compound  symmetry  system  method  remark  excess energy per unit surface area vs. the bulk and free H2 molecules [J m⁻²]
tetragonal SnSi2Ge3(1 0 0) slab  I-4m2, no. 119  4.1 Å slab, dangling bonds saturated with H  LDA  doubtful: it includes the strain energy of another functional's geometry  0.101
c-Si(1 1 0) slab  -  9.7 Å slab, dangling bonds saturated with H  PET-OMat-S (machine-learned potential)  -  0.086